First-principles data

According to r2SCAN+rVV10, the etch step SOCl2(g) → Cl (on 4 Sr) + SOCl (on 1 O and 3 Sr), with the surface's Ti-O, Sr-O, Sr-O and Sr-O parted (SOCl2 breaking its S-Cl bond) on SrO termination of the clean tetragonal SrTiO3(001) surface (A = 1.21 nm² per surface cell) (remark: the saddle covers only a later part of the step; the saddle may be that of another motion) has a chlorine-sulfur distance in the transition-state geometry, for the bond that breaks of 3.36 angstrom and a lower bound on the imaginary frequency of the transition state of 27 cm⁻¹.